crystal  symmetry  system  theory  remark  classical electron capture barrier ΔE_b (initial charge 0) [eV]
α-quartz germanium dioxide  P3121, trigonal  boron-on-germanium substitution  DD-RSH-CAM  this method missed its lab check on levels  0.35